antipolar orthorhombic (Pbca) ZrO<sub>2</sub> doped with 6.25 cat.% Sc, charge-compensated by oxygen vacancies on 1.56% of the O sites (ε<sub>xx</sub> = ε<sub>yy</sub> = +3% referred to the polar phase's (111) plane, this phase's own lowest-energy orientation, one SQS realization, Zr<sub>30</sub>Sc<sub>2</sub>O<sub>63</sub>) was studied in r2SCAN+rVV10, where its mean net Bader charge of Sc equals 2.12 e, its mean net Bader charge of Zr equals 2.69 e and its mean net Bader charge of O equals -1.35 e.